Q: What does PBEsol+D3 give for Rb2Sb2OSe3 (P1)?
A: The calculated band gap is 1.98 eV.

Q: What does MACE-MPA-0+D3(BJ) (machine-learned potential) give for 1T-Lu2CCl2 (P-3m1)?
A: The formation energy is -1.76 eV per atom.

Q: What does LDA give for an atomically thin sheet of anhydrous magnesium chloride?
A: The electron affinity is 2.29 eV.

Q: What does PBEsol give for Cd2Sn2PSb3 (C2) (+2.4% biaxial strain in the (001) plane)?
A: The volume is 32.4 Å³ per atom.

Q: What does PBEsol give for GaAl4N2As3 (I-4m2) (at 12 GPa)?
A: The volume is 15.1 Å³ per atom.

Q: What does HSE06 give for orthorhombic CuPtBa₂ (Amm2) (remark: without LO-TO splitting)?
A: The highest zone-center phonon frequency is 127 cm⁻¹.

Task: estimate the r2SCAN result for trigonal W₂Si (P3̄1m) ((0001) biaxial strain, ε = +1%).
Answer: density of states within about 0.2 eV of the Fermi level 0.399 states/eV per atom, energy relative to the unstrained cell 2.203 meV/atom and mean in-plane stress, positive in tension 1.934 GPa

Q: What does r2SCAN+rVV10 give for Ga2Al2B3N7 (Imm2)?
A: The mean electron effective mass is 0.60 electron masses.

Q: What does PET-MAD-S 1.6 (machine-learned potential) give for HfZr2Ag (P4/mmm)?
A: The volume is 21.7 Å³ per atom.

Task: estimate the HSEsol result for tetragonal GaMn₆Ge (P4/mmm) ((100) biaxial strain, ε = -2%) (remark: doubtful).
Answer: volume 15.2 Å³ per atom

Q: What does EAM (force field) give for tetragonal NiMoTi₂ (P4/mmm)?
A: The volume is 15.5 Å³ per atom.

Task: estimate the PBEsol result for orthorhombic TaSrNO₂ (Pmc2₁) (-2% [010] uniaxial strain).
Answer: mean electron effective mass 0.54 electron masses